DFT results

- In4Ta4CO15 (space group P1): r2SCAN lattice constant a 7.021 Å, lattice constant b 7.256 Å, lattice constant c 7.558 Å